Computed values

* amorphous Al₂O₃ on single-layer WSe₂, Al atom (bonded to 4 O at 1.71 to 1.89 Å; 1.7 Å from the defect's centre; 2.0 Å into the amorphous Al2O3 from the interface) at an O dangling bond (backed by two Al) (charge -1; 1.3 Å into the amorphous Al2O3 from the interface) in a stack: HSE06 on HSE06+D3(BJ) geometries (remark: one small model of the interface) ground-state IAO charge of Al 1.33 e
* amorphous Al₂O₃ on single-layer MoS₂, Al atom (bonded to 5 O at 1.72 to 2.08 Å; 1.9 Å from the defect's centre; 2.1 Å into the amorphous Al2O3 from the interface) at an O dangling bond (backed by two Al) (charge 0; spin moment 1 μB; 1.7 Å into the amorphous Al2O3 from the interface) in a stack: HSE06 on HSE06+D3(BJ) geometries (remark: one small model of the interface) ground-state IAO charge of Al 1.30 e